PBEsol gives hexagonal BaHgSn (P-6m2) a C13 of 19.45 GPa, a C33 of 43.88 GPa, a C44 of 18.13 GPa, a ν (Hill average) of 0.263, a longitudinal wave velocity of the polycrystalline aggregate of 2.925 km s⁻¹ and a polycrystalline transverse sound velocity of 1.660 km s⁻¹.

AM05 gives monoclinic Na2CdGeTe2Se2 (C2) (keeping the Ag2CdGeTe2Se2 lattice) a calculated Eg (direct) of 0.896 eV.

PBEsol predicts that MgAg2GeS4 (I-42m) has a bulk elastic modulus of 65 GPa.

r2SCAN gives tetragonal ordered Cs0.5K0.5NaTe (P4mm) a V/N of 38.2 Å³ per atom.

rSCAN gives cubic GaAg3 (Pm-3m) a formation energy per atom of 0.02 eV per atom.

r2SCAN gives BiCrO3 (R-3c) (remark: not the ground state) a magnetic moment per atom of 0.60 μB per atom. In experiments on BiCrO3 (C2/c), the saturation moment per atom is 0.01 μB (in a saturating field, approximate weak net moment of antiferromagnet, below 120 K).

HSE06 predicts that orthorhombic MgScTiCSn (Pmmm) (+0.75% [010] uniaxial strain) has a density of states within about 0.2 eV of the Fermi energy of 0.391 states/eV per atom, a strain energy of 0.529 meV atom⁻¹ and a σ_uniaxial (tensile > 0) of 1.363 GPa.

PBEsol predicts that Ca2V2O7 (C2/m) (remark: doubtful) has a mh* (harmonic average over directions) of 3.832 mₑ.

HSE06 predicts that orthorhombic BaLaCuSe3 (Cmcm) has a formation energy per atom of -1.86 eV per atom.

r2SCAN predicts that orthorhombic YGa2AlN4 (Pmm2) has a V/N of 12.5 Å³ per atom.

Stillinger-Weber (force field) gives rhombohedral ordered Cd0.8Hg0.2Se (R3m) a C44 of 25.83 GPa, a ν (Hill average) of 0.273, a longitudinal wave velocity of the polycrystalline aggregate of 3.816 km s⁻¹, a polycrystalline transverse sound velocity of 2.131 km s⁻¹ and a ΘD (elastic) of 233.2 K.

PBEsol predicts that orthorhombic ScIn3O6 (Pmn21) (remark: doubtful: the cell and its end members may not have kept one structure) has a mixing energy relative to Sc2O3 and In2O3 in the Pnma structure of 1.158 meV atom⁻¹.